{"formula": "Ca3Ga2N4", "sg": "C2/c", "xc": "HSE06", "theoretical min. direct gap [eV]": 3.18, "theoretical band gap including spin-orbit coupling [eV]": 3.18, "mass density [g/cm^3]": 4.27, "E_compound − E_competing phases [meV/atom]": -38, "experiment": "density 4.211 g/cm³ (α, monoclinic, X-ray density)"}
{"formula": "rhombohedral Sb2Se3", "xc": "HSE06", "theoretical min. direct gap [eV]": 0.32, "experiment": "Sb2Se3 (orthorhombic, Pnma): smallest direct gap 1.17 eV (298 K)"}
{"formula": "rhombohedral Ca3SiO5", "sg": "R3m", "xc": "HSE06", "theoretical min. direct gap [eV]": 4.82}
{"formula": "monoclinic Zn2TeO5", "sg": "C2/c, #15", "xc": "HSE06", "theoretical min. direct gap [eV]": 3.31, "theoretical band gap including spin-orbit coupling [eV]": 3.16}
{"formula": "orthorhombic YAlN2", "sg": "Pna2_1, #33", "xc": "HSE06", "theoretical min. direct gap [eV]": 3.59}
{"formula": "tetragonal ZnIn2GeN4", "sg": "I-42m, #121", "xc": "HSE06", "theoretical min. direct gap [eV]": 1.58, "theoretical band gap including spin-orbit coupling [eV]": 1.57, "mass density [g/cm^3]": 6.59, "E_compound − E_competing phases [meV/atom]": 84}
{"formula": "orthorhombic MgVO3", "sg": "Cmcm, #63", "xc": "HSE06", "theoretical min. direct gap [eV]": 4.25, "mass density [g/cm^3]": 2.96, "E_compound − E_competing phases [meV/atom]": -47}
{"formula": "monoclinic NbSbO5", "sg": "C2/c, #15", "xc": "HSE06", "theoretical min. direct gap [eV]": 4.22}
{"formula": "monoclinic Gd2ZrO5", "sg": "P2_1/c, #14", "xc": "HSE06", "theoretical min. direct gap [eV]": 5.53, "mass density [g/cm^3]": 7.30, "E_compound − E_competing phases [meV/atom]": 39}
{"formula": "Ca5ZnO6", "sg": "C2/m", "xc": "HSE06", "theoretical min. direct gap [eV]": 5.16}
{"formula": "Sr2Cu2ThS5", "sg": "C2/m", "xc": "HSE06", "theoretical min. direct gap [eV]": 2.03, "theoretical band gap including spin-orbit coupling [eV]": 1.89, "mass density [g/cm^3]": 5.10, "E_compound − E_competing phases [meV/atom]": -13}
{"formula": "orthorhombic Rb2SnAs2", "sg": "Ibam, #72", "xc": "HSE06", "theoretical min. direct gap [eV]": 1.87}